DFT results

Compound, Space group, Case, Functional, Remark, Result, observed
zirconium germanate (ZrGeO4), "R-3m, No. 166", in the ZrTiO4 lattice, r²SCANh, -, calculated smallest direct gap 2.943 eV, -
B1 In1 Na2 S4, "I-4, No. 82", -, WC, -, calculated band gap 2.55 eV, -
La1 O8 Ru1 Sr3 Zn1, "Amm2, No. 38", biaxially strained by -0.8% in the (100) plane, HSE, -, magnetic moment 0.21 μB/atom, -
Si2 W1 Zr2, "P4/mbm, No. 127", biaxially strained by +1.6% in the (001) plane, TM, -, reflectance at 589 nm 51.21 %; refractive index at 589 nm 3.577; extinction coefficient at 589 nm 2.894; refractive index at 193 nm 2.251; extinction coefficient at 193 nm 2.568, -
AgCu2Al3, P-3m1, -, r²SCAN, -, density 6.205 g/cm³; mean distance to the nearest neighbour 2.585 Å; lattice constant a 4.298 Å; lattice constant c 5.285 Å; mean distance from the Ag site to its 8 nearest neighbours 2.671 Å, -
Cr5 W2, "I4/mmm, No. 139", -, revTPSS, doubtful: it includes the strain energy of another functional's geometry, formation energy 0.12 eV/atom, -
C5H12N2S, P21/c, at 2 GPa, DFT-LDA, doubtful, hole mass (harmonic mean over directions) 3.704 m_e, -
LaBi2, Pnma, -, SG4, doubtful: it includes the strain energy of another functional's geometry, energy relative to the Cmcm structure 14.38 meV/atom, -
Cr4 Ga3 Hf1, "P4/mmm, No. 123", -, r²SCAN, -, elastic constant C13 70.81 GPa; elastic constant C33 181.1 GPa; elastic constant C44 99.51 GPa; largest spin moment on one atom 3.172 μB; Poisson's ratio (Hill average) 0.225; longitudinal speed of sound in a polycrystal 4.850 km/s, -
NdSb2O4Cl, P4/mmm, -, MACE-MPA-0 (machine-learned potential), without LO-TO splitting, highest zone-center phonon 526 cm-1, -
Au2 Cd1 Ge1 S4, "Pmn2_1, No. 31", -, WC, doubtful: it includes the strain energy of another functional's geometry, formation energy -0.18 eV/atom, -
P8 S1 Se11, "P1, No. 1", -, rev-vdW-DF2, doubtful, hole mass (harmonic mean over directions) 0.857 m_e, -
Ir7 Sn1, "Fm-3m, No. 225", -, OFR2, -, density of states within about 0.2 eV of the Fermi level 0.796 states/eV per atom, -
Al1 Mg2 Si2, "Immm, No. 71", -1.6% axial strain in the [010] direction, HSE, -, calculated band gap 0.00 eV, -
Rb2CuAuC4, P4/mmm, -, GGA-PBEsol, -, shear modulus (Hill average) 16.67 GPa; Young's modulus (Hill average) 43.13 GPa; elastic constant C11 26.50 GPa; elastic constant C12 14.66 GPa; elastic constant C13 0.69 GPa, -
Ta5W4Ru, P4/mmm, -, HISS, -, calculated band gap 0.00 eV, -
Pd5SnPb, P4/mmm, -, GGA-PBEsol, -, density of states within about 0.2 eV of the Fermi level 0.240 states/eV per atom, -
triiron aluminide (Fe3Al), "Fm-3m, No. 225", -0.75% axial strain in the [110] direction, DFT-LDA, -, magnetic moment 1.26 μB/atom, unstrained Fe3Al (Fm-3m): saturation moment per atom = 1.3 μB
Ag2 S2 Sn1 Te1, "Imm2, No. 44", -, PET-OMat-S (machine-learned potential), without LO-TO splitting, highest zone-center phonon 321 cm-1, -
Fe1 Ga1 Mn1 W1, "P-43m, No. 215", -, GGA-PBEsol, -, energy relative to the F-43m order 25.67 meV/atom, -
Si4Ge3Sn, Pmm2, -, B3LYP, -, calculated smallest direct gap 1.759 eV, -
Cs2Mg2KTlTe4, Cm, -, HSE, -, calculated smallest direct gap 2.546 eV; hole mass (harmonic mean over directions) 0.742 m_e, -
Al3GaSe6, Cm, "+3% biaxial strain in the (001) plane, other dimensions held", GGA-PBEsol, -, "hole mass (harmonic mean over directions) 0.560 m_e; energy relative to the unstrained cell 8.598 meV/atom; mean in-plane stress, positive in tension 1.756 GPa", -
Co1 Pt2 Sc3, "P4/mmm, No. 123", biaxially strained by +1.5% in the (001) plane, GGA-PBEsol, -, lattice constant a 3.271 Å; lattice constant c 9.351 Å; density 9.691 g/cm³; mean distance to the nearest neighbour 2.776 Å; shortest distance from Sc to its first shell of neighbours 2.745 Å; longest distance from Sc to its first shell of neighbours 3.271 Å, -